DFT results

tetragonal AgPd₃Zr₂ (space group P4mm) | r2SCAN meta-GGA | elastic stiffness constant C11 200 GPa | elastic stiffness constant C12 143 GPa | elastic stiffness constant C13 108 GPa | elastic stiffness constant C33 253 GPa | elastic stiffness constant C44 58.6 GPa | elastic stiffness constant C66 93.8 GPa
tetragonal Pd₉Ge₂Bi (space group P4/mmm) | r2SCAN meta-GGA | 450 nm reflectance 66 % | 550 nm reflectance 67 % | 633 nm reflectance 67 % | 650 nm reflectance 68 %